gaseous Mg(OAc)⁻, anion of: (acetato)magnesium / ωB97M-V//ωB97X-D3(BJ) / spin degeneracy of the electronic ground state: 1
gaseous Rh(cyclo[CH2CH2CHCHCH2CHCHCH])(acac), acac: acetylacetonate / ωB97M-V//ωB97X-D3(BJ) / ground-state spin degeneracy 2S+1: 2
gaseous Ti(NEtMe)⁺, rearranged, cation of: (ethylmethylamido)titanium / ωB97M-V//ωB97X-D3(BJ) / spin degeneracy of the electronic ground state: 3
gaseous Bi(vinyl)⁺, cation of: vinylbismuth / ωB97M-V//ωB97X-D3(BJ) / spin degeneracy of the electronic ground state: 2
gaseous HfH⁻, anion of: hafnium monohydride / ωB97M-V//ωB97X-D3(BJ) / spin degeneracy of the electronic ground state: 3
gaseous Sn(nacnac)2, nacnac: N,N'-dimethyl-2,4-pentanediiminato / ωB97M-V//PBE0-D3(BJ) / ground-spin-state multiplicity: 1
gaseous [Cu(NEtMe)]2 / ωB97M-V//PBE0-D3(BJ) / ground-spin-state multiplicity: 1
gaseous Si(NH3)⁻, in loosely held pieces, anion of: amminesilicon / ωB97M-V//ωB97X-D3(BJ) / spin degeneracy of the electronic ground state: 4
gaseous IrI(CO)2⁺, cation of: dicarbonyliodoiridium / ωB97M-V//ωB97X-D3(BJ) / spin degeneracy of the electronic ground state: 2
gaseous c-C4F7⁺, cation of: heptafluorocyclobutyl radical / ωB97M-V//ωB97X-D3(BJ) / spin degeneracy of the electronic ground state: 1
gaseous SnCl2(NEt2)⁺, in loosely held pieces, cation of: dichloro(diethylamido)tin / ωB97M-V//ωB97X-D3(BJ) / spin degeneracy of the electronic ground state: 1
gaseous Mo(Me-amd)3, Me-amd: N,N'-dimethylacetamidinato / ωB97M-V//PBE0-D3(BJ) / ground-spin-state multiplicity: 4